compound  functional  Pt-C distance in the transition state (breaking bond) [Å]  magnitude of the transition state's imaginary frequency (rigid slab) [cm-1]  net Bader charge on the adsorbate in the transition state [e]  zero-point correction to the forward barrier [eV]
Pt(CO)2 dissociation into Pt(CO) and CO on the Si-terminated (011) surface of PtSi (lattice axes b < a < c)  rev-vdW-DF2  2.75  92  -0.58  -0.02